{"compound": "BeAs2", "space_group": "C2/c, No. 15", "system": "substitutional Pb impurity at the As site (site 2 of 5), substitution level 1/16", "method": "LAK", "remark": "doubtful: it includes the strain energy of another functional's geometry", "substitution energy [eV]": 1.7}
{"compound": "pentavanadium octasulfide", "space_group": "C2/m, No. 12", "system": "substitutional Rh impurity at the S site (site 1 of 3), substitution level 1/16", "method": "r2SCAN", "remark": "doubtful", "substitution energy [eV]": 2.5}
{"compound": "tungsten diarsenide", "space_group": "C2/m, No. 12", "system": "substitutional Se impurity at the W site, substitution level 1/12", "method": "PBEsol", "substitution energy [eV]": 2.4}
{"compound": "γ′-AlCu3", "system": "substitutional Ge impurity at the Cu site (site 1 of 2), substitution level 1/24", "method": "HSE06", "substitution energy [eV]": 0.4}
{"compound": "CoFe2Ge", "space_group": "F-43m, No. 216", "system": "substitutional Ti impurity at the Ge site, substitution level 1/8", "method": "r2SCAN+rVV10", "remark": "doubtful: it includes the strain energy of another functional's geometry", "substitution energy [eV]": -0.5}
{"compound": "V5Ba5O14", "space_group": "P-3m1, No. 164", "system": "substitutional Ti impurity at the vanadium site (site 2 of 3), substitution level 1/5", "method": "PBEsol", "remark": "doubtful", "substitution energy [eV]": -1.6}
{"compound": "GaCu2AgS4", "space_group": "I-42m, No. 121", "system": "substitutional Si impurity at the Ga site, substitution level 1/4", "method": "r2SCAN+SOC", "remark": "doubtful: it includes the strain energy of another functional's geometry", "substitution energy [eV]": -0.4}
{"compound": "B2 ruthenium aluminide", "space_group": "Pm-3m, No. 221", "system": "substitutional Pd impurity at the Ru site, substitution level 1/16", "method": "PET-OMat-S (machine-learned potential)", "substitution energy [eV]": -1.0}
{"compound": "Nb4BaO6", "space_group": "P4/mmm, No. 123", "system": "substitutional B impurity at the O site (6-fold site), substitution level 1/24", "method": "SevenNet-l3i5 (machine-learned potential)", "substitution energy [eV]": 5.9}
{"compound": "Ru3HfSc2", "space_group": "P-3m1, No. 164", "system": "substitutional Ni impurity at the Ru site (next to 1 Hf and 7 Sc), substitution level 1/18", "method": "r2SCAN", "substitution energy [eV]": -0.1}
{"compound": "ZrCo2Si2", "space_group": "I4/mmm, No. 139", "system": "substitutional Ga impurity at the Co site, substitution level 1/10", "method": "PBEsol", "substitution energy [eV]": 1.7}
{"compound": "MnPbNa2Cl6", "space_group": "R3, No. 146", "system": "substitutional Br impurity at the Cl site (site 1 of 2), substitution level 1/24", "method": "TM", "remark": "doubtful: it includes the strain energy of another functional's geometry", "substitution energy [eV]": 0.3}